RuCpEt(CO)2 adsorbed on bare W(110), 0.88 intact molecules per nm² by vdW-DF2 => shortest bond from adsorbate C to surface W 2.12 Å